First-principles data

formula  symmetry  functional  remark  result
Al2TaC2  Immm, No. 71  HISS  -  wavenumber of the lowest-lying optical phonon at the Brillouin zone centre (negative if imaginary) 151.2 cm-1
Zr3TaC2  Pm, No. 6  MACE-MPA-0 (machine-learned potential)  doubtful: the cells may differ in a second way, such as a distortion that only some of them made, so their differences needn't come from the stated change  ΔE vs. P-3m1 order -1.443 meV per atom
TaSn2S3Se3  P3m1, No. 156  r²SCAN+D3(BJ)  -  ρ_calc 5.961 g/cc; mean nearest-neighbor separation 2.584 Å; length of lattice vector a 3.641 Å; lattice constant c 18.23 Å; average of the 6 shortest interatomic distances from the Sn site 2.614 Å
manganous iodide  C2/m, No. 12  HSE06+D3(BJ)  -  electron effective mass 0.63 m_0